juangodoyite Na2Cu(CO3)2 (102) [P21/c], terminated by NaO over O, from the bulk band edges / hybrid DFT (HSE06) / electron affinity 3.54 eV
orthorhombic RbAgSe4 [P212121], H_{i} defect / DD-RSH-CAM (remark: further charges may be stable) / transition level above valence band (+1/-1) 1.07 eV / transition level below conduction band (+1/-1) 1.23 eV
zinc-blende GeSi, F_{Ge} defect, optimal growth conditions for forming the defect / r2SCAN with HSE06 band edges / formation energy with Fermi level in mid gap 3.92 eV
orthorhombic Sr2GeSe4 [Ama2], H_{i} defect / r2SCAN+rVV10 with HSE06 band edges / transition level above valence band (+1/-1) 1.92 eV / transition level below conduction band (+1/-1) 0.78 eV